Simulation summary

tetragonal La2O4Zn (space group I4/mmm)
functional: GGA-PBE
remark: doubtful: it includes the strain energy of another functional's geometry
heat of formation: -2.65 eV atom⁻¹

cubic BiCuLi2 (space group Fm-3m)
functional: PET-MAD-S 1.6 (machine-learned potential)
heat of formation: -0.20 eV atom⁻¹

antiperovskite Sc3AlC (space group Pm-3m)
functional: LDA
heat of formation: -0.63 eV atom⁻¹

rhombohedral AlGaIn2O6 (space group R3)
functional: GGA-PBE
heat of formation: -1.93 eV atom⁻¹